First-principles data

According to r2SCAN+rVV10 with HSE06 band edges, orthorhombic dysprosium chloride (010) deposited on tetragonal copper indium diselenide (110) (remark: 4f levels left out) has a valence band lineup (film measured from the substrate) of -2.98 eV and a conduction band lineup (film measured from the substrate) of 1.06 eV.
At the r2SCAN level, Zn3Mo/a-Al2O3 (remark: a learned potential made the glass) shows a Φ_m,vac (separated metal slab) of 4.13 eV and a rigid work of separation of 0.910 J/m^2.
At the r2SCAN+rVV10 level, Fm-3m Cu(110) on Pnma P2O5(100) (remark: this method failed a lab check: work of separation) shows an interface separation energy of 0.253 J/m^2.
At the r2SCAN+rVV10 level, Rh(111) on NaCl(001) (rock salt structure) (remark: this method failed a lab check: a work of adhesion's change between two substrates) shows a work of interfacial separation per unit area of 0.540 J/m^2, a metal–substrate work of adhesion W_a (not exceeding 2σ_metal) of 0.539 J/m^2 and a Young contact angle θ_Y of 143 deg.